Computed values

formula; space group; system; theory; remark; result
the aqueous oxidation of the Si-H bond of SiH2(SiH3)-H (a cluster model of silicon) by peracetic acid with HF; -; 3 further explicit waters, etchant at 1 mol/L, its parts already together, one-step oxidation; ωB97M-V/C-PCM//B3LYP-D4; this method missed its lab check; "free energy of the pre-reaction complex with respect to the isolated reactants at 25 °C 33.3 kJ mol⁻¹; Gibbs energy of the transition state relative to the separated reactants (Si-O forms, H-O forms, Si-H breaks, O-O breaks and H transfer, 25 °C) 150.3 kJ mol⁻¹; Gibbs free energy of the product complex relative to the separated reactants at 25 °C -390.0 kJ mol⁻¹"
polar Pca2₁ Hf0.5Zr0.5O2 containing Be on 3.12% of cation sites together with compensating O-site vacancies on 1.56% of O sites; -; in-plane lattice fixed to the polar phase's (111) plane at +2% biaxial strain, most stable orientation of this phase, one Zr16Hf15BeO63 special quasirandom structure; r2SCAN+rVV10; not checked against measurements; total energy relative to the ferroelectric orthorhombic (Pca2_1) film 0.0 meV per formula unit
cubic scandium(III) oxide; Ia-3; Zr_Sc-Zr_Sc pair, charge 0, on the Sc site with 6 O at 2.08 to 2.16 Å, atom: O with 2 Sc at 2.05 to 2.16 Å and 2 Zr at 2.09 to 2.11 Å, 2.1 Å from the defect; r2SCAN; -; "ground-state q_Bader(O) -1.37 e; O Bader charge variation ΔQ with respect to the perfect lattice 0.01 e"
clean Ge(100)-p(2×2) surface with asymmetric dimers; -; "I atom (in I2Si; bonded to Si, and to Ge of the surface; one of 2 alike) of reacted SiI4 (split into I2Si (on Ge) and 2 × I (on Ge)), θ = 0.78 nm⁻²"; PBEsol ΔSCF on r2SCAN+rVV10 geometries; "not checked against measurements; other products may be lower"; EB(I 3d5/2) − EB(I 3d5/2, I bonded to Si in SiI4 gas) -1.96 eV